Simulation summary

rev-vdW-DF2 predicts that MnNiCl2I2 (space group Cm) (+1.6% uniaxial strain along [001]) has a largest single-site spin moment (m_max) of 4.354 μ_B, an E_strained − E_unstrained of 0.826 meV atom⁻¹ and a σ_uniaxial (tensile > 0) of 0.762 GPa.